DFT results

compound	case	method	result
zinc blende silicon carbide	pair made of carbon on the silicon site and carbon on the silicon site (CSi–CSi), 3C stacking, Q = +1 e, electron spin 1/2, symmetry ≈ Cs	DD-PBE0 on HSE06 geometries	net spin on all the C atoms 0.94 electrons; net spin on all the Si atoms 0.07 electrons
monoclinic zirconia	pair made of carbon replacing oxygen and scandium replacing zirconium (CO–ScZr), q = +1, S = 1, 3-coordinate O site, mean O–Zr distance 2.09 Å, near-C1 symmetry	r²SCAN on HSE06 geometries	net spin on all the C atoms 1.18 electrons; net spin on all the O atoms 0.51 electrons; net spin on all the Sc atoms 0.08 electrons; net spin on all the Zr atoms 0.23 electrons